With r2SCAN meta-GGA, we obtain for an In atom (bonded to 5 O; 2.83 Å from the defect) at interstitial H (charge +1; as a hydroxyl; nearest metals Zn at 2.5 Å, Zn at 2.6 Å, In at 2.8 Å, In at 2.8 Å and In at 3.2 Å) in amorphous oxide with a metal composition of In:Ga:Zn = 2:1:2 (remark: such values missed their lab check, which had only other elements; a learned potential made the glass; includes a lasting rearrangement of the glass) an indium-115 quadrupolar coupling C_Q of -216 MHz and an electric-field-gradient (EFG) asymmetry η of 0.62.